Calculated properties

formula  symmetry  case  theory  theoretical energy gap [eV]  experimental value
Cu3Au-type InPt<sub>3</sub>(111)  -  4.6 Å thick  r2SCAN+D3(BJ)+SOC  0.00  bulk InPt3 (Cu3Au type, Pm-3m): band gap 0 eV (a metal, no gap)
IrZrBa  P4/nmm, tetragonal  -  vdW-DF3-opt1  0.00  -